crystal; symmetry; system; method; remark; result; experimental value
3R-InAgO₂; -; +2% uniaxial deformation along [112̄0]; PBEsol; -; lowest zone-center optical phonon frequency (negative if imaginary) 83.32 cm⁻¹; -
orthorhombic HgPt₂La₂; Immm, no. 71; -; r²SCAN; doubtful: it relaxed to a cell whose proportions differ from the given one's by over 8%; lowest zone-center optical phonon frequency (negative if imaginary) 23.21 cm⁻¹; -
NaMnSe2; I-4m2; -; PBEsol; -; lowest zone-center optical phonon frequency (negative if imaginary) 65.68 cm⁻¹; -
orthorhombic Hg₄CdTe₅; Imm2, no. 44; -; PBEsol; -; lowest zone-center optical phonon frequency (negative if imaginary) 19.63 cm⁻¹; -
orthorhombic NiTiGe; Pnma, no. 62; +2% uniaxial deformation along [010]; r²SCAN; -; lowest zone-center optical phonon frequency (negative if imaginary) 104.8 cm⁻¹; -
isokite (MgCaPO₄F); -; sheared by +3.38% between the [100] and [010] axes; r²SCAN; -; "lowest zone-center optical phonon frequency (negative if imaginary) 63.86 cm⁻¹; direction-averaged optical dielectric constant 2.623; direction-averaged n(0) 1.619"; unstrained MgCaPO4F (isokite, C2/c): refractive index 1.594 (at 589 nm, monoclinic)
orthorhombic Sc₂GeO₅; Cmc2₁, no. 36; with the lattice vectors of Sc₂SiO₅; PBEsol; -; lowest zone-center optical phonon frequency (negative if imaginary) 69.23 cm⁻¹; -
cubic Rh₃Ti; Pm3̄m, no. 221; +3% axial strain along [001] at fixed cross-section; PET-OMAD-S (machine-learned potential); -; lowest zone-center optical phonon frequency (negative if imaginary) 150.4 cm⁻¹; -
tetragonal GaAgS₂; -; +2.4% axial strain along [110] at fixed cross-section; HSE06; -; lowest zone-center optical phonon frequency (negative if imaginary) 40.29 cm⁻¹; -
cubic ZnPdCuMg; F4̄3m, no. 216; -; PBEsol; -; lowest zone-center optical phonon frequency (negative if imaginary) 117.8 cm⁻¹; -
cubic AgBC₄N₄; P4̄3m, no. 215; +1.5% uniaxial deformation along [111]; r²SCAN; -; "lowest zone-center optical phonon frequency (negative if imaginary) 38.39 cm⁻¹; direction-averaged optical dielectric constant 2.433; direction-averaged n(0) 1.560; birefringence Δn (n_e − n_o) 0.013"; -
orthorhombic Al₅GaSb₆; C222, no. 21; -; PBEsol; -; "lowest zone-center optical phonon frequency (negative if imaginary) 55.71 cm⁻¹; orientation-averaged phonon thermal conductivity at 300 K 30.65 W/(m K); direction-averaged lattice contribution to the thermal conductivity at 300 K with every element isotopically pure 31.17 W/(m K)"; -